First-principles data

When the (010) surface of monoclinic In3Ga2PAs4 (Cm) (d_slab = 4.2 Å) is calculated with optPBE-vdW, the calculated Eg (direct) is 1.665 eV.